Calculated properties

According to DFT (r2SCAN), Nb₂MoZn₆ (Cmc2₁) has a magnetization M of 0.0 μB/atom. At the DFT-PBEsol level, Pd₅Te (C2/m) shows a magnetization M of 0.0 μB/atom. According to r2SCAN+rVV10, CdZn₂TeSe₂ (Cc) has a magnetization M of 0.0 μB/atom. At the r2SCAN+U+rVV10 level, BiNi3O6 (Pc) (remark: the magnetic order is undecided) shows a magnetization M of 0.0 μB/atom. According to DFT (r2SCAN), LaMg2GaO5 (C2/m) has a magnetization M of 0.0 μB/atom. According to DFT (r2SCAN), aluminium tantalate (C2/m) has a magnetization M of 0.0 μB/atom. At the r2SCAN+rVV10 level, LaScC₂ (Pbam) shows a magnetization M of 0.0 μB/atom. At the DFT (r2SCAN) level, Al3C (P1) shows a magnetization M of 0.0 μB/atom.